Simulation summary

Within DFT (LDA), Hf2SrSnO6 [P4/mmm, no. 123] (at 12 gigapascals) is found to have a cell volume per atom of 12.8 A^3/atom.